r²SCAN run on wurtzite GaN [P63mc], P on N's site next to a vacancy of N, net spin 1 μB at charge +2 and 0 μB at charge +1 (remark: one charge is never the lowest (negative U); one charge would lose its carrier to a band; such energies were too low in their lab check) finished: vertical transition energy for radiative electron capture, initial charge state +2 = 1.74 eV, E_opt (vertical), hole photoionization to the valence band from charge +2 = 0.63 eV